Experiment gives MgO (Fm-3m) a surface energy of 1.2 J/m² (experimental). r²SCAN predicts that a (11-20)-oriented surface of wurtzite MgO in P63mc, #186 (9.9 Å thick layer) has a surface energy of 1.55 J/m2.
AM05 gives an Al(Ge) center in Ge3Si3N8 in P-6, #174 (1 of 6 replaced) (remark: doubtful: the moment doesn't fit the electron count, so bands are partly filled on this k-mesh) a net spin moment of the cell of 0.845 μB and a largest spin moment on one atom of 0.179 μB.
SevenNet-l3i5 (machine-learned potential) predicts that In3AlP4 in Cm, #8 has a volume of 25.0 Å³/atom.
rev-vdW-DF2 gives a 2D sheet of trigonal FeGa2S4 (layer count 1) a formation energy of -0.60 eV/atom.
r²SCAN gives a (110)-oriented surface of GaSb (8.8 Å thick layer) a surface energy of 0.56 J/m2.
PET-OMat-S (machine-learned potential) gives CdMg3S2Se2 in Cmm2, #35 a volume of 25.7 Å³/atom.
r²SCAN+rVV10 gives Al (remark: doubtful) a density of states within about 0.4 eV of the Fermi level of 0.351 states/eV per atom.
r²SCAN gives a P(O) center in a sheet of WO2 (x_P = 4.17%) (remark: doubtful) a work function of 6.73 eV.